Crystal  Space group  experiment  Functional  Mass per unit volume [g cm⁻³]  Average nearest-neighbor distance [angstrom]  a-axis length [angstrom]  Lattice parameter c [angstrom]  Mean distance between the yttrium site and the 10 closest atoms [angstrom]
YAu2  I4/mmm, #139  a = 3.691, c = 8.959 Å (MoSi2 type)  DFT-PBEsol  13.26  2.974  3.678  8.937  2.993